Simulation summary

ZrPbO3 (Pbam, #55), Ta substitutional on Zr (TaZr) by DFT-HSE06 (remark: this charge state isn't settled) → closest tantalum–oxygen distance, charge state +1 1.93 angstrom, off-center distance of the Ta dopant, charge state +1 0.02 angstrom, closest tantalum–oxygen distance, charge state -4 1.96 angstrom, off-center distance of the Ta dopant, charge state -4 0.21 angstrom